vdW-DF-C09 run on ordered Cs0.5K0.5MgF3 in Fm-3m, #225 finished: directionally averaged hole effective mass (harmonic mean) = 1.176 m_0, G_VRH = 51.13 GPa, aggregate Young's modulus Y (VRH) = 125.8 GPa, highest Γ-point phonon frequency of the simulation cell = 456.7 1/cm, formation energy referenced to the Pm-3m phases of KMgF3 and CsMgF3 = 14.12 meV per atom, isotropic Poisson ratio (VRH) = 0.230
LDA run on demicheleite-(I) (BiSI) in Pnma, #62 (remark: doubtful) finished: directionally averaged hole effective mass (harmonic mean) = 0.544 m_0